First-principles data

1. InPO2S2 (P1): SevenNet-0 (machine-learned potential) (remark: without LO-TO splitting) top zone-centre optical mode 934 cm-1
2. thallium gallium telluride (P3m1): r²SCAN+rVV10 (remark: without LO-TO splitting) top zone-centre optical mode 229 cm-1
3. TaIr5 (Cmmm), +1.5% isotropic strain within the (001) plane: r2SCAN meta-GGA (remark: without LO-TO splitting) top zone-centre optical mode 198 cm-1
4. NaCuHgGeSSe3 (P1), on the lattice of NaCuHgSnSSe3: SevenNet-0 (machine-learned potential) (remark: without LO-TO splitting) top zone-centre optical mode 317 cm-1
5. EuMnSbF (Pmmn), under 4.5 GPa: DFT (PBEsol) (remark: without LO-TO splitting) top zone-centre optical mode 291 cm-1
6. Mn3AuN (Pm-3m): DFT (PBEsol) (remark: not the ground state; without LO-TO splitting) top zone-centre optical mode 578 cm-1
7. Al2In2N2PAs (Pmm2), +2% isotropic strain within the (100) plane: DFT (PBEsol) (remark: without LO-TO splitting) top zone-centre optical mode 545 cm-1
8. ScRhPt2 (P4/mmm), uniaxial ε_[100] = +2%, ε_⊥ = 0: HSE06 hybrid DFT (remark: without LO-TO splitting) top zone-centre optical mode 235 cm-1
9. elpasolite K2LiScF6: DFT (PBEsol) (remark: without LO-TO splitting) top zone-centre optical mode 521 cm-1
10. BiTeF (P63mc), +1% isotropic strain within the (0001) plane: r2SCAN meta-GGA (remark: without LO-TO splitting) top zone-centre optical mode 209 cm-1
11. Sc2InGaN4 (C2/m): r2SCAN meta-GGA (remark: without LO-TO splitting) top zone-centre optical mode 641 cm-1
12. CaPdAlSi2 (I-4m2), +2.4% isotropic strain within the (100) plane: DFT (PBEsol) (remark: without LO-TO splitting) top zone-centre optical mode 411 cm-1
13. FeSi2 (P42/mnm), on the lattice of FeGe2: r2SCAN meta-GGA (remark: without LO-TO splitting) top zone-centre optical mode 427 cm-1
14. In2ZrTi (P4mm): HSE06 hybrid DFT (remark: without LO-TO splitting) top zone-centre optical mode 237 cm-1
15. Sr2AgCuS4 (C2/m): HSE06 hybrid DFT (remark: without LO-TO splitting) top zone-centre optical mode 318 cm-1
16. MgSc2C (R-3m), lattice parameters set to MgSc2O values: HSE12s (remark: without LO-TO splitting) top zone-centre optical mode 553 cm-1